Calculated properties

Rh(CH₂CHCH₂)₃ + O₃ + H₂ thermal ALD of Rh on an Rh(100) substrate, reactants dosed in the order listed, doses: 10 Pa for 2 s then 100 Pa for 10 s then 100 Pa for 10 s, with 5 s purges by a mean-field microkinetic model on RPBE//rev-vdW-DF2 (worse than guessing on published processes) (remark: this model missed its lab check; the precursor already loosens a ligand as it lands; the model has no sink for the precursor's carbon, so any that stays limits growth; saturation is unsure, as dense layers rebuild the surface; self-limited growth) -> net Rh growth per cycle (100 °C) 0.73 atoms/nm², net Rh growth per cycle (200 °C) 1.2 atoms/nm², net Rh growth per cycle (300 °C) 1.1 atoms/nm²